First-principles data

HSE06 hybrid DFT predicts that tetragonal ordered HgS0.5Se0.5 (space group I4_1/amd) (at 2 gigapascals) has a lowest optical phonon at the zone centre (negative if imaginary) of 37.65 cm⁻¹. GGA-PBEsol gives trigonal ordered Mg0.5Hg0.5Te (space group P3m1) a lowest optical phonon at the zone centre (negative if imaginary) of 25.13 cm⁻¹, a mean lattice thermal conductivity at 300 K of 2.120 W/(m K), a lattice thermal conductivity across the c axis at 300 K of 2.327 W/(m K), a lattice thermal conductivity along the c axis at 300 K of 1.704 W/(m K) and a mean lattice thermal conductivity at 300 K with a single isotope of each element of 2.134 W/(m K). r2SCAN meta-GGA predicts that Cs2KAsF6 (space group Fm-3m) has a lowest optical phonon at the zone centre (negative if imaginary) of 41.29 cm⁻¹. PET-OMat-S (machine-learned potential) gives tetragonal CdAs2 (space group I4_122) a lowest optical phonon at the zone centre (negative if imaginary) of 45.42 cm⁻¹. HSE06 hybrid DFT predicts that hcp Cd (at 1.5 gigapascals) has a lowest optical phonon at the zone centre (negative if imaginary) of 40.52 cm⁻¹. GGA-PBEsol predicts that orthorhombic ordered Ba0.75Ca0.25Te (space group Cmmm) (under biaxial strain of +2% in the (001) plane, other dimensions fixed) has a lowest optical phonon at the zone centre (negative if imaginary) of 42.37 cm⁻¹, a mean electronic relative permittivity of 6.298 and a long-wavelength refractive index (mean over directions) of 2.510. EAM (force field) gives PtAu2Cu (space group Cmmm) a lowest optical phonon at the zone centre (negative if imaginary) of 37.44 cm⁻¹. GGA-PBEsol gives layered hexagonal MgMoN2 a lowest optical phonon at the zone centre (negative if imaginary) of 122.5 cm⁻¹, a mean lattice thermal conductivity at 300 K of 55.23 W/(m K), a lattice thermal conductivity across the c axis at 300 K of 68.26 W/(m K), a lattice thermal conductivity along the c axis at 300 K of 29.16 W/(m K) and a mean lattice thermal conductivity at 300 K with a single isotope of each element of 67.89 W/(m K).